| Crystal | System | Method | DOS within ~0.2 eV of E$_F$ [states/eV per atom] |
|---|---|---|---|
| Ba$_4$Au$_3$ | (10-11)-oriented film, around 9 angstroms thick, outermost barium swapped out for lanthanum | HSE06 | 0.750 |